When the band of the rock of CH3 bonded to Si (mixed with the antisymmetric Si-C stretch of CH3 bonded to Si; the 2nd highest in wavenumber of 3 such; 2 modes per cell) at the reacting site after the step Si-H* + SiMe3(NMe2) → Si-SiMe3* + HNMe2 on Si(111):H with one H on every atop site (1.2 nm² cell) is calculated with GGA-PBEsol (remark: not checked against measurements; the product may have lower forms), the per-cell infrared absorption intensity for light polarized normal to the surface is 0.0 km/mol.